L-Mg2NF was studied in HSE06, of the electrons alone, at long wavelengths, where its birefringence equals 0.050 and its refractive index equals 1.828.
ZrS3 (zirconium trisulfide) [P2_1/m] was studied in r²SCAN, of the electrons alone, where its birefringence equals 0.565 and its refractive index equals 2.641.
Within r²SCAN, of the electrons alone, Li2ZrBr6 [P-31m] is found to have a birefringence of 0.094 and a refractive index of 1.932.
Within r²SCAN, of the electrons alone, Rb2ThF6 [P-62m] is found to have a birefringence of 0.029 and a refractive index of 1.522.
Within r²SCAN, of the electrons alone, at long wavelengths, K3AuTe2 [R-3c] is found to have a birefringence of 0.512 and a refractive index of 1.988.
Within r²SCAN, of the electrons alone, at long wavelengths, PbS (lead sulphide) [Cmcm] is found to have a birefringence of 0.662 and a refractive index of 3.478. Experiment gives PbS (Fm-3m) a refractive index of 4.3 (at 632 nm, 298 K).
Within r²SCAN, of the electrons alone, at long wavelengths, Be(N3)Cl [P2_1/m] is found to have a birefringence of 0.210 and a refractive index of 1.712.
La3(B3O6)(BH4)2(BO3)(OH) [Pm] was studied in HSE06, of the electrons alone, at long wavelengths, where its birefringence equals 0.066 and its refractive index equals 1.614.
Within r²SCAN, of the electrons alone, at long wavelengths, Cs3Au3Sb2 [R-3m] is found to have a birefringence of 0.245 and a refractive index of 2.701.
Within r²SCAN, of the electrons alone, BiTeCl (bismuth telluride chloride) [P6_3mc] is found to have a birefringence of 0.837 and a refractive index of 2.856.
Within r²SCAN, of the electrons alone, at long wavelengths, NaAlBr4 (sodium tetrabromoaluminate) [Cmcm] is found to have a birefringence of 0.031 and a refractive index of 1.652.
Within r²SCAN, of the electrons alone, at long wavelengths, SrB6O10 (strontium hexaborate) [Cm] is found to have a birefringence of 0.105 and a refractive index of 1.443.
K2AuSb [Cmcm] was studied in r²SCAN, of the electrons alone, at long wavelengths, where its birefringence equals 0.737 and its refractive index equals 2.644.
β-zinc diphosphate [C2/m] was studied in HSE06, of the electrons alone, at long wavelengths, where its birefringence equals 0.026 and its refractive index equals 1.709.
V2Mo2O11 [C2/m] was studied in r²SCAN, of the electrons alone, at long wavelengths, where its birefringence equals 0.676 and its refractive index equals 2.462.
KTlO [C2/m] was studied in r²SCAN, of the electrons alone, at long wavelengths, where its birefringence equals 0.250 and its refractive index equals 2.167.